PtY/a-ZrO2 gate stack | r2SCAN (remark: a learned potential made the glass; this method failed a lab check: effective work function on HfO₂) | effective workfunction Φ_eff 3.67 eV